{"compound": "monoclinic FeSb(PO4)2", "space_group": "#11", "method": "r²SCAN+U+rVV10", "absolute local spin moment on Fe including SOC [μ_B]": 3.93}
{"compound": "monoclinic Li2HgPuCl8", "space_group": "#10", "method": "r²SCAN+U", "absolute local spin moment on Pu including SOC [μ_B]": 3.67, "net spin magnetic moment including spin–orbit interaction [μB per formula unit]": 3.86}
{"compound": "tetragonal CrCoIr6", "space_group": "#123", "method": "r²SCAN", "absolute local spin moment on Cr including SOC [μ_B]": 2.32, "absolute local spin moment on Co including SOC [μ_B]": 2.03, "absolute local spin moment on Ir including SOC [μ_B]": 0.33, "net spin magnetic moment including spin–orbit interaction [μB per formula unit]": 1.51}
{"compound": "V4Ir5Zn", "space_group": "P4/mmm", "method": "r²SCAN", "absolute local spin moment on V including SOC [μ_B]": 0.72}
{"compound": "Eu2Tl3In", "space_group": "P3m1", "method": "r²SCAN", "absolute local spin moment on Eu including SOC [μ_B]": 6.90}
{"compound": "tetragonal Ba2Cu3AmO6", "space_group": "#123", "method": "r²SCAN", "absolute local spin moment on Am including SOC [μ_B]": 5.15}
{"compound": "MnCuSb2", "space_group": "P-3m1", "method": "r²SCAN", "absolute local spin moment on Mn including SOC [μ_B]": 3.66}
{"compound": "Li2PaTi2S6", "space_group": "C2/m", "method": "r²SCAN", "absolute local spin moment on Pa including SOC [μ_B]": 0.41, "absolute local spin moment on Ti including SOC [μ_B]": 0.91}
{"compound": "rhombohedral Rb4BiPu3Se8", "space_group": "#166", "method": "r²SCAN+rVV10", "absolute local spin moment on Pu including SOC [μ_B]": 4.67, "net spin magnetic moment including spin–orbit interaction [μB per formula unit]": 14.56}
{"compound": "trigonal HgMnPoO6", "space_group": "#149", "method": "r²SCAN", "absolute local spin moment on Mn including SOC [μ_B]": 2.43}
{"compound": "monoclinic KLi3Pa2Se6", "space_group": "#12", "method": "r²SCAN+rVV10", "absolute local spin moment on Pa including SOC [μ_B]": 0.85}
{"compound": "Np2O2BrCl", "space_group": "P4mm", "method": "r²SCAN", "absolute local spin moment on Np including SOC [μ_B]": 3.23, "net spin magnetic moment including spin–orbit interaction [μB per formula unit]": 7.76}